Computed values

| formula | space group | system | method | surface energy per unit area [J/m2] |
|---|---|---|---|---|
| Ag2MnCr2Se6 | C2/m | (010) surface, ending in CrSe2 over Ag | r2SCAN meta-GGA | 0.80 |
| AlCuSeTe(010) surface | Cc, monoclinic | top layer AlTeSe, then Cu | r2SCAN meta-GGA | 0.42 |